* Al2O3 in R-3c, corundum-type structure, in uniaxial strain normal to (10-10), lateral lattice held: r²SCAN length of the most stretched Al–O bond at 0% tensile strain 1.967 angstrom, length of the most stretched Al–O bond at 1.2% tensile strain 1.984 angstrom, length of the most stretched Al–O bond at 3% tensile strain 2.011 angstrom, length of the most stretched Al–O bond at 6% tensile strain 2.064 angstrom, length of the most stretched Al–O bond at 9% tensile strain 2.122 angstrom, length of the most stretched Al–O bond at 12% tensile strain 2.230 angstrom